DFT results

fluorinated monoclinic ZrO2(-111), with 18.0 F per nm², ligand transfer F* + SiBr4 → Br* + SiFBr3, which hands Br to a top Zr atom (originally bonded to 5 F and 3 O), 1.33 nm² cell; r²SCAN+rVV10 (remark: this method missed its lab check on barriers; no saddle was found; the product has a lower form; the starting site has a lower form; the surface is metastable, as it has a lower form); E_a from the adsorbed state 1.14 eV; overall activation barrier including product desorption (maximum energy increase from any state to a subsequent one) 1.14 eV
perovskite BaZrO3 supercell of 8 formula units with 1 Zr replaced by Ga and another 1 by Nb, lowest-energy configuration found, zero stress, space group C2/m, pseudocubic axes with a ≤ b ≤ c; DFT (LDA) (remark: the same calculation in PBEsol on the r2SCAN+rVV10 structure missed its lab check); ε_∞,aa 5.01; relative permittivity at optical frequencies for E ∥ b 5.01; high-frequency dielectric constant along c 5.00